DFT results

Compound  Symmetry  System  Functional  Result
Zr$_{7}$I$_{6}$Br$_{8}$  R3  temperature: 300  Boltzmann equation in r2SCAN+rVV10  lattice thermal conductivity (κ$_{xx}$ + κ$_{yy}$ + κ$_{zz}$)/3 at 300 K (r2SCAN, BTE) 7.25 W m-1 K-1; r2SCAN BTE phonon thermal conductivity κ$_{ph}$ in the direction of poorest heat conduction at 300 K 1.13 W m-1 K-1; lattice thermal conductivity anisotropy ratio κ$_{max}$/κ$_{min}$ at 300 K (BTE, r2SCAN) 9.09; average frequency-normalised phonon linewidth at 300 K (Boltzmann transport, r2SCAN) 0.69 %; r2SCAN BTE coherent share of κ$_{lat}$ at 300 K 1.49 %
Sr$_{4}$Ag$_{2}$HgCd$_{3}$V$_{6}$O$_{24}$  P1  -  r2SCAN  bulk modulus B$_{0}$ 74 GPa
PtTe$_{5}$  C2/m  -  r2SCAN+rVV10  cell volume per atom 28.8 Å³/atom
Na$_{3}$SnBi$_{2}$  Cmcm  -  r2SCAN  enthalpy of formation -0.32 eV per atom
Mg$_{49}$Ge$_{17}$Bi$_{6}$Sb$_{4}$  F$\bar{4}$3m  -  HSE06  cell volume per atom 24.4 Å³/atom
CsMo$_{3}$O$_{8}$  P$\bar{3}$m1  -  r2SCAN+U  cell volume per atom 19.8 Å³/atom
CaSiTeO$_{6}$  P312  temperature: 300  Boltzmann equation in r2SCAN  lattice thermal conductivity (κ$_{xx}$ + κ$_{yy}$ + κ$_{zz}$)/3 at 300 K (r2SCAN, BTE) 13.42 W m-1 K-1; r2SCAN BTE phonon thermal conductivity κ$_{ph}$ in the direction of poorest heat conduction at 300 K 6.01 W m-1 K-1; lattice thermal conductivity anisotropy ratio κ$_{max}$/κ$_{min}$ at 300 K (BTE, r2SCAN) 2.85; average frequency-normalised phonon linewidth at 300 K (Boltzmann transport, r2SCAN) 0.86 %; r2SCAN BTE coherent share of κ$_{lat}$ at 300 K 1.23 %
MgBeS2  P41212  -  r2SCAN  magnetic moment per atom 0.00 μ_B/atom